Calculated properties

At the r2SCAN with HSE06 band edges level, Sb on Zn's site in Zn4SeS3 in P-43m (an ordered alloy, in the growth that favours it most, with chemical potentials relative to the elements of 0 eV for Sb and -1.23 eV for Zn) (remark: the defect may not keep this charge in a larger cell; an unsure finite-size correction; not checked against measurements) shows an energy of formation for net charge +3 with the electron chemical potential at the VBM of -0.02 eV. At the r2SCAN with HSE06 band edges + a polaron self-interaction correction level, Sr_Al in GaAl3P4 in P-43m, #215 (chemically ordered alloy, growth conditions giving the lowest formation energy, Δμ(Sr) = -2.39 eV, Δμ(Al) = -1.25 eV with respect to elemental Sr and Al) (remark: not converged with the cell's size; not checked against measurements) shows an energy of formation for net charge 0 with the electron chemical potential at the VBM of 3.46 eV. At the r2SCAN+rVV10 with HSE06 band edges level, Ti_Mg in MgZnSe2 in P-4m2, #115 (chemically ordered alloy, growth conditions giving the lowest formation energy, Δμ(Ti) = -1.02 eV, Δμ(Mg) = -1.3 eV with respect to elemental Ti and Mg) (remark: not checked against measurements) shows an energy of formation for net charge +2 with the electron chemical potential at the VBM of -1.76 eV, an energy of formation for net charge +1 with the electron chemical potential at the VBM of -0.86 eV, an energy of formation for net charge 0 with the electron chemical potential at the VBM of 1.05 eV, an energy of formation for net charge -1 with the electron chemical potential at the VBM of 4.77 eV, an energy of formation for net charge -2 with the electron chemical potential at the VBM of 7.86 eV and a formation energy (E_F = E_g/2) of 0.61 eV. According to r2SCAN with HSE06 band edges + a polaron self-interaction correction, K_Al in Al7BN8 in Cm, #8 (ordered alloy, 4-fold N-coordinated 4b site, mean host bond length 1.90 Å, optimal growth conditions for incorporation on this site, μ(K) = 0 eV and μ(Al) = -2.23 eV with respect to the elements) (remark: a lower state may be missing; the host itself is unstable; the chemical potentials are unsure; not converged with the cell's size; not checked against measurements) has an energy of formation for net charge -1 with the electron chemical potential at the VBM of 7.63 eV. At the r2SCAN+rVV10 with HSE06 band edges level, P_S in Ge4Se3S in P-1, #2 (chemically ordered alloy, growth conditions giving the lowest formation energy, Δμ(P) = -0.09 eV, Δμ(S) = -0.6 eV with respect to elemental P and S) (remark: not checked against measurements) shows an energy of formation for net charge +1 with the electron chemical potential at the VBM of 1.26 eV, an energy of formation for net charge -1 with the electron chemical potential at the VBM of 1.12 eV and a formation energy (E_F = E_g/2) of 0.39 eV. According to r2SCAN with HSE06 band edges, Cr_i in orthorhombic SrBi2Ta2O9 in Cmc21, #36 (dopant-favourable growth limit, μ_Cr − μ_Cr(elemental) = -2.76 eV) (remark: a lower state may be missing; not checked against measurements) has an energy of formation for net charge +5 with the electron chemical potential at the VBM of -9.16 eV, an energy of formation for net charge +4 with the electron chemical potential at the VBM of -7.32 eV, an energy of formation for net charge +3 with the electron chemical potential at the VBM of -5.08 eV, an energy of formation for net charge +2 with the electron chemical potential at the VBM of -2.63 eV, an energy of formation for net charge +1 with the electron chemical potential at the VBM of 0.52 eV and a formation energy (E_F = E_g/2) of 0.21 eV. At the r2SCAN+rVV10 with HSE06 band edges level, P_i in BiSbTe3 in P2/m, #10 (ordered alloy, under the most favorable growth conditions for the defect, Δμ_P = 0 eV relative to the elemental phase) (remark: an unsure finite-size correction; a lower state may be missing; not checked against measurements) shows an energy of formation for net charge +3 with the electron chemical potential at the VBM of 1.22 eV, an energy of formation for net charge +2 with the electron chemical potential at the VBM of 1.66 eV, an energy of formation for net charge +1 with the electron chemical potential at the VBM of 1.89 eV, an energy of formation for net charge 0 with the electron chemical potential at the VBM of 2.06 eV, an energy of formation for net charge -1 with the electron chemical potential at the VBM of 2.25 eV and an energy of formation for net charge -3 with the electron chemical potential at the VBM of 3.98 eV. At the r2SCAN with HSE06 band edges + a hydrogenic model with r2SCAN's band mass level, Be_Al in Ga3AlP4 in P-43m, #215 (chemically ordered alloy, growth conditions giving the lowest formation energy, Δμ(Be) = -0.23 eV, Δμ(Al) = -1.01 eV with respect to elemental Be and Al) (remark: not checked against measurements) shows an energy of formation for net charge 0 with the electron chemical potential at the VBM of 1.01 eV. According to r2SCAN with HSE06 band edges, Se_O in HfZrO4 in P-1, #2 (ordered alloy, host site 2i (neighbors: 1 × Hf, 2 × Zr, 1 × O, ⟨d⟩ = 2.20 Å), growth limit of lowest defect formation energy, μ − μ(element) = -0.21 eV for Se and -3.46 eV for O) (remark: an unsure finite-size correction; not checked against measurements) has an energy of formation for net charge +6 with the electron chemical potential at the VBM of -5.79 eV, an energy of formation for net charge +5 with the electron chemical potential at the VBM of -4.59 eV and an energy of formation for net charge +4 with the electron chemical potential at the VBM of -4.18 eV. According to r2SCAN with HSE06 band edges + a polaron self-interaction correction, Li_Zn in MgZnO2 in Pmc21, #26 (chemically ordered alloy, growth conditions giving the lowest formation energy, Δμ(Li) = -2.48 eV, Δμ(Zn) = -2.18 eV with respect to elemental Li and Zn) (remark: the host itself is unstable; the chemical potentials are unsure; not checked against measurements) has an energy of formation for net charge 0 with the electron chemical potential at the VBM of 1.71 eV. At the r2SCAN+rVV10 with HSE06 band edges level, Na_i in antimonselite (Sb2Se3) (dopant-favourable growth limit, μ_Na − μ_Na(elemental) = -2.04 eV) (remark: a lower state may be missing; not checked against measurements) shows an energy of formation for net charge +1 with the electron chemical potential at the VBM of 0.04 eV and a formation energy (E_F = E_g/2) of 0.75 eV.